Computed values

compound; symmetry; functional; result
W₄Mo₂C₃Si₃; P3m1; r2SCAN+SOC; density of states within about 0.4 eV of the Fermi energy 0.397 states/eV per atom
SrFe₂P₂; I4/mmm; DFT (LDA); density of states within about 0.4 eV of the Fermi energy 0.540 states/eV per atom
TiSi₂; P2₁/m; vdW-DF; density of states within about 0.4 eV of the Fermi energy 0.287 states/eV per atom
Cu₃RhAl₄; Im3̄m; HISS; "density of states within about 0.4 eV of the Fermi energy 0.171 states/eV per atom; highest Γ-point phonon frequency of the simulation cell 334.0 cm⁻¹"